First-principles data

| compound | system | theory | remark | mean bond length ⟨r⟩ of the stretching bonds [angstrom] |
|---|---|---|---|---|
| amorphous SiO₂ slab bearing 4.1 OH per square nanometer of surface | band of the O-H stretch of OH bonded to Si (2 modes per cell) at the reacting site before the step O-H* + SiMe3(NMe2) → O-SiMe2(NMe2)* + CH4, A_cell = 1.5 nm² | PBEsol | one small patch, and a learned potential made the glass | 0.970 |
| (110)-oriented silicon with hydrogen surface termination outside the reaction site | band of the As-H stretch of AsH2 bonded to Si (one mode per cell) at the reacting site after the step AsH3(g) → AsH2* + H* (at two bonded surface atoms (bare Si and bare Si)), A_cell = 1.3 nm² | PBEsol | the product may have lower forms | 1.529 |